Calculated properties

| crystal | space group | system | observed | method | onset energy of strong light absorption (abs. coeff. 10/μm) [eV] | reflectivity at 589 nm [%] | refractive index at 589 nm | extinction coefficient k at 589 nm | refractive index at 193 nm | extinction coefficient k at 193 nm |
|---|---|---|---|---|---|---|---|---|---|---|
| BaPb2Te3 | P-3m1, trigonal | +0.5% biaxial strain in the (0001) plane | - | GW (G0W0 from HSE06) | 2.480 | 37.22 | 4.129 | 0.042 | 0.829 | 1.345 |
| AgAlGeS4 | I-4, tetragonal | -1% uniaxial strain along [001] | - | SCAN0 | 4.440 | 16.64 | 2.378 | 0.000 | 3.013 | 1.278 |
| ordered Sn0.5Ge0.5O | Pc, monoclinic | -0.5% biaxial strain in the (010) plane | - | r2SCAN+rVV10 | 3.183 | 21.11 | 2.700 | 0.000 | 1.669 | 1.296 |
| ordered Mg0.75Cd0.25S | P-43m, cubic | - | - | PBEsol | 3.738 | 16.76 | 2.387 | 0.000 | 2.158 | 1.656 |
| PbTe | P63/mmc | +2% uniaxial strain along [0001] | unstrained PbTe (Fm-3m): refractive index = 5.64 (infrared) | WC | 1.393 | 62.63 | 4.725 | 4.219 | 0.546 | 1.704 |
| Ge2Li2Te3 | C2/m, monoclinic | - | - | HSE06 | 1.545 | 50.07 | 4.569 | 2.364 | 1.356 | 1.947 |
| MnSe | P-3m1, trigonal | +2% biaxial strain in the (0001) plane, other dimensions held | unstrained MnSe (Fm-3m): refractive index = 3.12 (at 589 nm) | HSE06 | 3.282 | 19.28 | 2.566 | 0.000 | 2.145 | 1.200 |
| MgGa2HfN4 | P2/m | on the lattice of MgSc2HfN4 | - | PBEsol | 2.759 | 29.35 | 3.361 | 0.104 | 2.509 | 1.868 |